Computed values

| compound | space group | case | functional | remark | result |
|---|---|---|---|---|---|
| Cs₃In₃P₂ | R-3m | - | SevenNet-0 (machine-learned potential) | doubtful: it relaxed to a cell whose proportions differ from the given one's by over 8% | volume 36.1 Å³ per atom |
| CuSiP2 | Ima2 | - | MACE-MPA-0 (machine-learned potential) | - | formation energy -0.13 eV per atom |
| W₉Cu | Cmmm | - | DFT (PBEsol) | - | density of states within about 0.2 eV of the Fermi level 0.485 states/eV per atom |
| C₆HF₂N₃O₆ | C2 | - | HSE06+D3 | - | mean electron effective mass 2.85 electron masses |
| D019 MoCo₃ | - | uniaxial [1-100] strain of -1% | PBEsol+DMFT | - | largest lasting moment of a d shell in the paramagnet 0.244 μB; largest instantaneous moment of a d shell 1.763 μB; mass enhancement of the quasiparticles 1.527 |
| NbRh2Zn | Fm-3m | - | vdW-DF2 | - | volume 16.1 Å³ per atom |
| ordered Sn₀.₅Ge₀.₅Se₀.₅Te₀.₅ | P2₁/m | - | DFT-LDA | doubtful | mean electron effective mass 0.17 electron masses |
| Au₂Si | Fm-3m | - | WC | - | density of states within about 0.2 eV of the Fermi level 0.367 states/eV per atom; mean Fermi velocity 11.43 10⁵ m/s |
| Ag4Sn | R-3m | - | BEEF-vdW | - | formation energy 0.06 eV per atom |
| Hf9Ta2NbO3 | P-3m1 | -2.25% uniaxial strain along [0001] | r2SCAN meta-GGA | - | volume 17.1 Å³ per atom |
| TaSe₅ | Cmcm | under 1.5 GPa pressure | HISS | - | computed band gap 0.00 eV |
| Ge₆SSe₃Te₂ | P3m1 | +3% isotropic strain within the (0001) plane | HSE06 hybrid DFT | - | mean electron effective mass 0.27 electron masses |